First-principles data

| Compound | Symmetry | Functional | Remark | Energy relative to the composition-weighted average of Sn2BiSbSe5 and Sn2BiSbS5 in their Cm forms [meV atom⁻¹] |
|---|---|---|---|---|
| Sn2BiSbSeS4 | Cm, monoclinic | DFT-r2SCAN | - | -1.796 |
| Sn2BiSbSe4S | Cm, monoclinic | DFT-r2SCAN | doubtful: the cell and its end members may not have kept one structure | 10.40 |